DFT results

r2SCAN+rVV10 gives a surface O atom (bonded to N of the adsorbate; 0.8 Å above the adsorbate-free surface's top heavy atom) beside reacted NF3 (split into NO (with O from the slab, with no bond to the surface) and 3 × F (on Hf)) on F-terminated amorphous HfO2 (6.7 F nm⁻²) (adsorbate coverage of 0.84 per nm²) (remark: one small patch, and a learned potential made the glass; the surface is metastable, as it has a lower form; other products may be lower) a r(O_surf–N_ads) of 1.09 Å.